With mBEEF, we obtain for a neutral Ta vacancy defect (VTa) in lithium orthotantalate (#12) (48-atom host supercell, chemical potentials taken from the elemental phases) (remark: doubtful: it includes the strain energy of another functional's geometry) a defect formation energy of 16.09 eV.

Calculations on Ni5Ir (10-10) (#189) (15.0 Å thick film) with DFT (r2SCAN) yield a magnetization M of 0.78 μB/atom.

Calculations on Hf-site Y (YHf) in NiZrHf2 (#123) (1/16 substitution) with r2SCAN+SOC yield an electronic DOS in a window of about ±0.4 eV centered on the Fermi energy of 0.950 states/eV per atom.

Calculations on Sc2Pt4SiGe (Amm2) with DFT (r2SCAN) yield a mean separation ⟨d⟩ between germanium and its 9 closest neighbors of 2.641 Å.

With DFT (r2SCAN), we obtain for PbSnPd2F12 (#166) (remark: doubtful: the cell and its end members may not have kept one structure) a mixing enthalpy with respect to R-3m PdPbF6 and R-3m PdSnF6 of 0.037 meV atom⁻¹.

With DFT (LDA), we obtain for the (100) surface of TlAlPo2 (I4/mcm) (8.6 Å film) an EA of 4.68 eV.

Calculations on Ir-site Ni (NiIr) in IrFe7 (#123) (1/4 substitution) with DFT (PBEsol) yield an electronic DOS in a window of about ±0.4 eV centered on the Fermi energy of 0.932 states/eV per atom, a spin polarisation near the Fermi level of 12.01 %, a net μ_spin per cell of 69.23 Bohr magnetons and a largest single-site spin moment (m_max) of 2.461 Bohr magnetons.

With DFT (PBEsol), we obtain for Ni3CdO4 (#223) an electronic DOS in a window of about ±0.4 eV centered on the Fermi energy of 0.410 states/eV per atom.

Calculations on S-site Te (TeS) in Zr2S (#164) (1/9 substitution) with DFT (r2SCAN) yield a ΔE_sub of 3.17 eV.

With r2SCAN+SOC, we obtain for Y2MgCa (110) (#123) (7.9 Å thick film) an E_surf of 0.85 J/m².

Calculations on CaLaFe2O6 (Pmn21) with hybrid DFT (HSE06) yield an electronic DOS in a window of about ±0.4 eV centered on the Fermi energy of 0.094 states/eV per atom, a spin polarisation near the Fermi level of 100 % and a largest single-site spin moment (m_max) of 3.918 Bohr magnetons.

Calculations on Sn2Ge3C (P3m1) with DFT (r2SCAN) yield an a of 3.968 Å, a lattice parameter c of 9.885 Å, a volumetric mass density of 5.757 g cm⁻³, an average nearest-neighbor distance of 2.297 Å and a minimum interatomic distance of 2.001 Å.